DFT results

When P substituting for Te (P$_{\mathrm{Te}}$) (next to 2 V and 1 Zr) in a sheet of V$_2$ZrTe$_6$ (1 in 18) is calculated with r²SCAN (remark: doubtful), the near-E$_F$ spin polarization is 50.31 % and the total spin magnetic moment of the cell is 7.023 Bohr magnetons. We ran r2SCAN+rVV10 on Fe substituting for Cr (Fe$_{\mathrm{Cr}}$) in Au$_5$Cr (Cmmm, no. 65) (1 in 4) (remark: doubtful) and found that its near-E$_F$ spin polarization is 13.75 %. We ran r²SCAN on the (10-10) surface of VIrGa (P-62m) (6.2 Å film) and found that its near-E$_F$ spin polarization is 20.93 % and its maximum spin magnetic moment on a single atom is 2.035 Bohr magnetons. We ran r²SCAN on a neutral Hg vacancy (V$_{\mathrm{Hg}}$) in HgEu (Pm$\bar{3}$m, no. 221) (32-atom cell) and found that its near-E$_F$ spin polarization is 70.89 %, its total spin magnetic moment of the cell is 115 Bohr magnetons and its maximum spin magnetic moment on a single atom is 6.978 Bohr magnetons.